Calculated properties

formula & symmetry & system & functional & remark & defect formation enthalpy ΔH$_{f}$ [eV] \\
\hline
LaAgOSe & P4/nmm & neutral V$_{\mathrm{La}}$ defect, 32-atom cell, μ$_{i}$ = μ$_{i}$(pure element) & PET-OMat-S (machine-learned potential) & - & 9.11 \\
In2Al2AsSb3 & P1 & neutral Sb-on-As antisite, 32-atom cell, from the pure elements & r2SCAN+D4 & doubtful: it includes the strain energy of another functional's geometry & 0.29 \\
Cs$_{2}$TcBr$_{4}$I$_{2}$ & I4/mmm & neutral V$_{\mathrm{Tc}}$ defect, 36-atom cell, μ$_{i}$ = μ$_{i}$(pure element) & PET-OMAD-S (machine-learned potential) & - & 2.32 \\
Z phase (NbCrN) & - & neutral V$_{\mathrm{Nb}}$ defect, 24-atom cell, μ$_{i}$ = μ$_{i}$(pure element) & AM05 & doubtful: it includes the strain energy of another functional's geometry & 3.47 \\
La$_{4}$Sb$_{3}$O$_{4}$ & C2 & neutral V$_{\mathrm{La}}$ defect (site 2 of 3), 33-atom cell, μ$_{i}$ = μ$_{i}$(pure element) & DFT-PBEsol & - & 6.22 \\
Sc$_{6}$PdSi$_{2}$ & P31m & neutral Pd$_{\mathrm{Sc}}$ defect (4-fold site), 27-atom cell, μ$_{i}$ = μ$_{i}$(pure element) & DFT-HSE06 & doubtful: it includes the strain energy of another functional's geometry & -1.56 \\
Sr$_{2}$Pt$_{3}$AuGe$_{4}$ & P$\bar{4}$m2 & neutral V$_{\mathrm{Ge}}$ defect (site 2 of 3), 30-atom cell, μ$_{i}$ = μ$_{i}$(pure element) & r2SCAN+SOC & doubtful: it includes the strain energy of another functional's geometry & 1.31 \\
Y$_{4}$BiTe$_{3}$ & I4/mmm & neutral Bi$_{\mathrm{Te}}$ defect (site 1 of 2), 40-atom cell, μ$_{i}$ = μ$_{i}$(pure element) & TM & doubtful: it includes the strain energy of another functional's geometry & 0.76 \\
V$_{8}$GaC$_{4}$ & P$\bar{1}$ & neutral v$_{\mathrm{C}}$ defect (site 2 of 2), 26-atom cell, μ$_{i}$ = μ$_{i}$(pure element) & MACE-MPA-0 (machine-learned potential) & - & 2.14 \\
TaNbW$_{2}$C$_{3}$ & R3m & neutral W$_{\mathrm{Nb}}$ defect, 28-atom cell, μ$_{i}$ = μ$_{i}$(pure element) & DFT-PBEsol & - & 0.88 \\
Ti$_{3}$SiO$_{8}$ & Pm & neutral Si$_{\mathrm{i}}$ defect, 24-atom cell, μ$_{i}$ = μ$_{i}$(pure element) & DFT-PBEsol & - & 2.46 \\
Rh$_{7}$Ni & Fm$\bar{3}$m & neutral V$_{\mathrm{Rh}}$ defect (next to 2 Ni and 10 Rh), Ni-rich case, periodic cell with 32 atoms & DFT-PBEsol & - & 1.96 \\
ordered Ta$_{0.8125}$Nb$_{0.1875}$ & Amm2 & neutral V$_{\mathrm{Ta}}$ defect (site 3 of 7), Ta-rich case, periodic cell with 32 atoms & DFT-HSE06 & doubtful: it includes the strain energy of another functional's geometry & 2.85 \\
Y$_{10}$Sn$_{3}$As$_{3}$ & P$\bar{6}$2m & neutral O$_{\mathrm{i}}$ defect, 32-atom cell, μ$_{i}$ = μ$_{i}$(pure element) & DFT-HSE06 & doubtful: it includes the strain energy of another functional's geometry & -5.43 \\
W$_{2}$RuPt & I4/mmm & neutral V$_{\mathrm{Pt}}$ defect, 32-atom cell, μ$_{i}$ = μ$_{i}$(pure element) & r2SCAN+SOC & doubtful: it includes the strain energy of another functional's geometry & 4.37 \\
CrB$_{2}$ & P6$_{3}$/mmc & neutral V$_{\mathrm{Cr}}$ defect, Cr-rich case, periodic cell with 48 atoms & MS1 & doubtful: it includes the strain energy of another functional's geometry & 2.98 \\
Al$_{4}$Ta$_{2}$C$_{5}$ & C2/m & neutral V$_{\mathrm{C}}$ defect (next to 4 Al), 33-atom cell, μ$_{i}$ = μ$_{i}$(pure element) & DFT-PBEsol & - & 0.95 \\
Cs3CdBr5 & I4/mcm & neutral Cs vacancy (11-fold site), 36-atom cell, from the pure elements & DFT-PBEsol & - & 4.56 \\
MoVS$_{4}$ & - & neutral v$_{\mathrm{S}}$ defect (next to 2 Mo and 1 V) in a sheet, 36-atom cell, μ$_{i}$ = μ$_{i}$(pure element) & DFT-r2SCAN & - & 2.38 \\
Ti$_{4}$NbCN$_{4}$ & R$\bar{3}$m & neutral V$_{\mathrm{Ti}}$ defect (next to 6 N), 40-atom cell, μ$_{i}$ = μ$_{i}$(pure element) & DFT-HSE06 & doubtful: it includes the strain energy of another functional's geometry & 3.25 \\
SrSnO$_{3}$ & C222$_{1}$ & neutral O$_{\mathrm{i}}$ defect, 40-atom cell, μ$_{i}$ = μ$_{i}$(pure element) & DFT-PBEsol & - & 0.08 \\
Hf1 Nb1 O4 & P-421m & neutral vacant O site (Va_O) (next to 2 Hf and 1 Nb), relative to the pure elements, supercell of 24 atoms & DFT-r2SCAN & doubtful & 6.30 \\
Mg$_{2}$SnGeN$_{4}$ & Pc & neutral V$_{\mathrm{N}}$ defect (site 2 of 4), 32-atom cell, μ$_{i}$ = μ$_{i}$(pure element) & SevenNet-l3i5+D3(BJ) (machine-learned potential) & - & 2.66 \\
Ag$_{4}$CuIn$_{3}$ & P3m1 & neutral V$_{\mathrm{Ag}}$ defect (site 3 of 4), 32-atom cell, μ$_{i}$ = μ$_{i}$(pure element) & PET-MAD-S 1.6 (machine-learned potential) & doubtful: the cells may differ in a second way, such as a distortion that only some of them made, so their differences needn't come from the stated change & 0.58 \\
Na$_{2}$YInI$_{6}$ & R3 & neutral V$_{\mathrm{Na}}$ defect (site 2 of 2), 30-atom cell, μ$_{i}$ = μ$_{i}$(pure element) & DFT-PBEsol & - & 2.57 \\
BaSr$_{3}$Pd & I4mm & neutral Ba$_{\mathrm{i}}$ defect, 25-atom cell, μ$_{i}$ = μ$_{i}$(pure element) & r2SCAN+SOC & doubtful: it includes the strain energy of another functional's geometry & 1.57 \\
Ga$_{6}$Al$_{2}$NP$_{7}$ & Pm & neutral V$_{\mathrm{Ga}}$ defect (site 6 of 6), 32-atom cell, μ$_{i}$ = μ$_{i}$(pure element) & DFT-HSE06 & doubtful: it includes the strain energy of another functional's geometry & 5.50 \\
Hf$_{4}$CuSi & P4/mcc & neutral O$_{\mathrm{i}}$ defect, 24-atom cell, μ$_{i}$ = μ$_{i}$(pure element) & optB88-vdW & doubtful: it includes the strain energy of another functional's geometry & -4.62 \\
Ti$_{5}$Pd & P4/mmm & neutral Ti$_{\mathrm{Pd}}$ defect, Ti-rich case, periodic cell with 24 atoms & DFT-HSE06 & doubtful: it includes the strain energy of another functional's geometry & 1.49 \\
Nb$_{6}$MoSn & Pm$\bar{3}$ & neutral V$_{\mathrm{Nb}}$ defect, 32-atom cell, μ$_{i}$ = μ$_{i}$(pure element) & BEEF-vdW & doubtful: it includes the strain energy of another functional's geometry & 3.05 \\
Rb$_{2}$VF$_{4}$ & I4/mmm & neutral v$_{\mathrm{Rb}}$ defect, 28-atom cell, μ$_{i}$ = μ$_{i}$(pure element) & DFT-r2SCAN & - & 1.83 \\
HfNbTi$_{2}$O$_{8}$ & C222 & neutral V$_{\mathrm{O}}$ defect (next to 1 Hf, 1 Nb and 1 Ti), 36-atom cell, μ$_{i}$ = μ$_{i}$(pure element) & MACE-MPA-0 (machine-learned potential) & - & 5.93 \\